Simulation summary

Compound  Symmetry  System  Method  Remark  Result
Si2N2O  Cmc21  Al on Si's site next to a vacancy of O, charge +1, atom: Si with 3 N at 1.65 Å, 2.2 Å from the defect  HSE06 ΔSCF on r2SCAN geometries  such values missed their lab check; the frozen core may make Si's shifts 10 to 20% too large  E$_{B}$(Si 2p) − E$_{B}$(Si 2p, perfect crystal) 1.39 eV
polar orthorhombic (Pca21) HfO$_{2}$ with Te on 6.25% of the cation sites  -  zero stress, single Hf$_{30}$Te$_{2}$O$_{64}$ SQS, homogeneous polarization switching via the tetragonal phase  r2SCAN+rVV10  not checked against measurements; the tetragonal structure is distorted  polarization switching barrier 105.5 meV per formula unit; energy of the switched state relative to the initial state, with the dopant sites unchanged 2.8 meV per formula unit; c-axis spontaneous polarization, half the polarization change on switching 49.7 μC/cm²
a-Al$_{2}$O$_{3}$ with F coverage of 7.2 nm⁻²  -  C atom (bonded to 3 H and C; one of 2 alike) of intact adsorbed acetylacetone (enol), surface coverage 0.90 nm⁻²  PBEsol ΔSCF on r2SCAN+rVV10 geometries  its lab check passed, but had no case like this; one small patch, and a learned potential made the glass; the surface is metastable, as it has a lower form  BE(C 1s) relative to E$_{vac}$ of the surface prior to adsorption (single-line experimental calibration) 291.51 eV
O vacancy near the amorphous Al$_{2}$O$_{3}$/β-Ga$_{2}$O$_{3}$(-201) interface  -  0.7 Å into the amorphous Al2O3 from interface 2, at a site bonded to 2 Al + 2 Ga, Fermi level at the VBM of β-Ga2O3, against O2 molecules  HISS  one site in one model; not checked against measurements  formation energy for a defect charge of +1 1.46 eV; formation energy for a defect charge of 0 5.92 eV
substitutional Cl at the Mo site 3.1 Å below the Si-terminated (112) surface of tetragonal MoSi$_{2}$  -  chlorine relaxes away from the ideal site  rev-vdW-DF2  this method missed its lab check on pure metals  E$_{f}$(Cl_Mo) vs. HCl(g) − 0.5 H$_{2}$(g) and solid Mo 5.33 eV; E$_{seg}$ (vs. equivalent site 5.0 Å deep, negative when this site is preferred) -0.94 eV
[Zr(HPO$_{4}$)(OH)$_{3}$(H$_{2}$O)$_{2}$]⁻ anion in water  -  octahedral, singlet, ligand bound by 1 phosphoryl O, protonated at phosphoryl O; ligand, in any protonation state: phosphate  ωB97M-V/SMD//B3LYP-D4 with 12 explicit outer waters  -  net intrinsic atomic orbital charge of the outer-sphere water molecules -0.08 e
(210) twin interface in monoclinic ZrO$_{2}$  -  -  DFT (PBEsol)  not checked against measurements  grain boundary energy 1.603 J m⁻²
3R-MoS2  R3m  interstitial Mg  hybrid DFT (HSE06)  a lower state may be missing; a less sure level; may be too deep; a charge may not be stable; this method missed its lab check  double donor level (2+/1+) above E$_{v}$ 1.00 eV; double donor level (2+/1+) below E$_{c}$ 0.34 eV; donor level (1+/0) above E$_{v}$ 1.19 eV; donor ionization energy (1+/0) 0.15 eV
cubic In$_{2}$O$_{3}$ (Ia-3) doped with 1.9×10²¹ cm⁻³ H (4.17% of the O sites)  -  neutral dopants arranged periodically, fixed undoped r2SCAN cell, without spin-orbit interaction  DFT (r2SCAN)  the same calculation in HSE06 missed its lab check  theoretical doped-minus-undoped band gap difference using the host-like band edges 0.495 eV
H-terminated Si(001)-(2×1) with one Ge atom in the nearest equivalent surface site not bonded to the reaction site  -  reaction H* + H* → H2(g) (recombinative desorption) at the two atoms of one dimer (Si-H and Si-H), 2.36 nm² supercell  rev-vdW-DF2//r2SCAN+rVV10  not checked against measurements  reaction energy to the separated products 1.96 eV; reaction energy to the adsorbed products, before desorption 1.90 eV; desorption energy of the gaseous product 0.06 eV
gas-phase dissociation NiPr2⁻ → NiPr⁻ + iPr  -  parent molecule: diisopropylaminyl radical  ωB97M-V//ωB97X-D3(BJ)  not checked against measurements  D(0 K) 3.55 eV
wurtzite AlN with Mg on 8.33% of the cation sites and Ti on 8.33% of the cation sites  -  (0001) film at +1% biaxial strain, one quasi-random Al40Mg4Ti4N48 cell, single domain  r2SCAN+rVV10  not checked against measurements  elastic constant C$_{11}$ 352 GPa; elastic constant C$_{12}$ 130 GPa; elastic constant C$_{13}$ 114 GPa; elastic constant C$_{33}$ 282 GPa; elastic constant C$_{44}$ 117 GPa
silicon nitride (Si$_{3}$N$_{4}$)  -  recoiling N atom, β phase of Si$_{3}$N$_{4}$, site off the 3-fold axes coordinated by 3 Si, 182 atoms, T = 0 K, one 27.1 eV recoil event along [-0.28 -0.4 0.68 1] at 27° to a bond vector from the site, aimed 0.5 Å wide of the N atom 2.8 Å ahead  r2SCAN molecular dynamics  -  PKA displacement at t = 26.26 fs 2.71 Å; PKA displacement at t = 39.96 fs 3.66 Å; PKA displacement at t = 58.09 fs 4.60 Å; PKA displacement at t = 88.11 fs 4.92 Å; PKA displacement at t = 130.17 fs 4.80 Å; PKA displacement at t = 196.84 fs 4.86 Å
pristine RuAl(110)  -  surface Ru atom (bonded to H, 6 Al and 4 Ru, and to C of the adsorbate; 0.1 Å above the adsorbate-free surface's top heavy atom) beside reacted SiMe3(OMe) (split into C3H9OSi (on Al and Ru) and CH3 (on Al and Ru)), surface coverage 1.00 nm⁻²  r2SCAN ΔSCF on r2SCAN+rVV10 geometries  its lab check passed, but had no case like this; other products may be lower  Ru 3d5/2 core-level shift with respect to the substrate line 0.10 eV; initial-state Ru 3d5/2 chemical shift referenced to the substrate signal 0.20 eV; final-state contribution to the Ru 3d5/2 core-level shift relative to the substrate peak -0.10 eV
freestanding (111)-oriented HfO$_{2}$ thin film 5 cation layers thick, cut from the ferroelectric orthorhombic Pca2_1 phase  -  polar axis ∥ c, 2 O removed and 2 NH put in instead at each surface of a 45 Å² cell  one-shot HSE06 on r2SCAN+rVV10 orbitals and geometries  this method missed its lab check; sensitive to the arrangement of H; the k-mesh can miss a band edge  ionization energy (IE) from the bulk VBM at the face with positive polarization charge 6.07 eV; bulk-referenced ionization potential of the negatively polarized surface 7.56 eV
wurtzite AlN  P63mc  As on N's site, charge +1, spin 1/2, about C3v symmetry, nucleus: Al with 3 N at 1.85 to 1.86 Å and 1 As at 2.47 Å, 2.47 Å from the atom with the most spin  PBEsol on HSE06 geometries  the isotropic part lacks core polarization  ²⁷Al Fermi contact coupling A$_{iso}$ -11.7 MHz; ²⁷Al anisotropic hyperfine constant b (A∥ = a + 2b) 7.45 MHz